Calculations on trigonal B6PAs3Sb2 (No. 156) with PBEsol yield a C33 of 314.8 GPa, a C44 of 99.26 GPa, a νH of 0.168, an empirical Vickers hardness estimate of 16.55 GPa, a longitudinal acoustic velocity (polycrystalline average) of 7.195 km/s and a transverse sound velocity vt of the polycrystalline aggregate of 4.543 km/s.
With r²SCAN, we obtain for trigonal Sr6IrO (No. 162) a C33 of 61.64 GPa, a C44 of 4.89 GPa, a νH of 0.323, a longitudinal acoustic velocity (polycrystalline average) of 2.698 km/s, a transverse sound velocity vt of the polycrystalline aggregate of 1.380 km/s and a Debye temperature derived from elastic moduli of 134.3 K.
With r²SCAN, we obtain for tetragonal V3NbRu2 (No. 123) a C33 of 365.2 GPa, a C44 of 55.00 GPa, a νH of 0.371, a longitudinal acoustic velocity (polycrystalline average) of 6.061 km/s, a transverse sound velocity vt of the polycrystalline aggregate of 2.746 km/s and a Debye temperature derived from elastic moduli of 381.8 K.
With PBEsol, we obtain for Cu2CoAl4 (P4/mmm) a C33 of 205.9 GPa, a C44 of 89.92 GPa, a νH of 0.276, a longitudinal acoustic velocity (polycrystalline average) of 6.590 km/s, a transverse sound velocity vt of the polycrystalline aggregate of 3.664 km/s and a Debye temperature derived from elastic moduli of 509.7 K.
Calculations on hexagonal TlLuTe2 (No. 194) (keeping the CsLuTe2 lattice) with PBEsol yield a C33 of 35.94 GPa, a C44 of 8.07 GPa, a νH of 0.210, a longitudinal acoustic velocity (polycrystalline average) of 2.162 km/s, a transverse sound velocity vt of the polycrystalline aggregate of 1.310 km/s and a Debye temperature derived from elastic moduli of 130.0 K.
Calculations on trigonal Na2SrO2 (No. 164) with PBEsol yield a C33 of 93.86 GPa, a C44 of 48.99 GPa, a νH of 0.235, a longitudinal acoustic velocity (polycrystalline average) of 5.774 km/s, a transverse sound velocity vt of the polycrystalline aggregate of 3.397 km/s and a Debye temperature derived from elastic moduli of 454.0 K.
With r²SCAN, we obtain for tetragonal TaIr3 (No. 139) a C33 of 571.9 GPa, a C44 of 250.3 GPa, a νH of 0.247, a longitudinal acoustic velocity (polycrystalline average) of 5.436 km/s, a transverse sound velocity vt of the polycrystalline aggregate of 3.149 km/s and a Debye temperature derived from elastic moduli of 423.2 K.
Calculations on hexagonal YPdSi (No. 194) with PBEsol yield a C33 of 93.28 GPa, a C44 of 58.41 GPa, a νH of 0.305, a longitudinal acoustic velocity (polycrystalline average) of 5.114 km/s, a transverse sound velocity vt of the polycrystalline aggregate of 2.710 km/s and a Debye temperature derived from elastic moduli of 339.2 K.
Calculations on trigonal Nb10Sn7 (No. 162) (keeping the Nb10Pb7 lattice) with PBEsol yield a C33 of 97.86 GPa, a C44 of 55.91 GPa, a νH of 0.278, a longitudinal acoustic velocity (polycrystalline average) of 4.329 km/s, a transverse sound velocity vt of the polycrystalline aggregate of 2.399 km/s and a Debye temperature derived from elastic moduli of 290.1 K.
Calculations on 1T-HfS2 (P-3m1) with optB88-vdW yield a C33 of 43.72 GPa, a C44 of 12.16 GPa and a νH of 0.221.
With r²SCAN, we obtain for trigonal Al6N4PAs (No. 156) a C33 of 253.7 GPa, a C44 of 57.36 GPa, a νH of 0.287, an empirical Vickers hardness estimate of 10.35 GPa, a longitudinal acoustic velocity (polycrystalline average) of 8.319 km/s and a transverse sound velocity vt of the polycrystalline aggregate of 4.545 km/s.
Calculations on BaIrRh2In4 (R-3m) with HSE06 yield a C33 of 86.73 GPa, a C44 of 38.39 GPa, a νH of 0.260, a longitudinal acoustic velocity (polycrystalline average) of 3.757 km/s, a transverse sound velocity vt of the polycrystalline aggregate of 2.139 km/s and a Debye temperature derived from elastic moduli of 250.4 K.
With r²SCAN, we obtain for trigonal Ba2CaS3 (No. 164) a C33 of 83.10 GPa, a C44 of 37.19 GPa, a νH of 0.254, a longitudinal acoustic velocity (polycrystalline average) of 4.764 km/s, a transverse sound velocity vt of the polycrystalline aggregate of 2.735 km/s and a Debye temperature derived from elastic moduli of 292.4 K.
Calculations on tetragonal PtCo3Al4 (No. 123) with r²SCAN yield a C33 of 287.8 GPa, a C44 of 129.7 GPa, a νH of 0.253, a longitudinal acoustic velocity (polycrystalline average) of 6.600 km/s, a transverse sound velocity vt of the polycrystalline aggregate of 3.793 km/s and a Debye temperature derived from elastic moduli of 547.4 K.
With HSE06, we obtain for tetragonal SrLaRu2Si2 (No. 99) a C33 of 20.57 GPa, a C44 of 28.43 GPa, a νH of 0.169, a longitudinal acoustic velocity (polycrystalline average) of 4.000 km/s, a transverse sound velocity vt of the polycrystalline aggregate of 2.524 km/s and a Debye temperature derived from elastic moduli of 291.8 K.
With PBEsol, we obtain for tetragonal LaAgGe2Al (No. 119) a C33 of 124.9 GPa, a C44 of 18.40 GPa, a νH of 0.347, a longitudinal acoustic velocity (polycrystalline average) of 4.240 km/s, a transverse sound velocity vt of the polycrystalline aggregate of 2.053 km/s and a Debye temperature derived from elastic moduli of 252.2 K.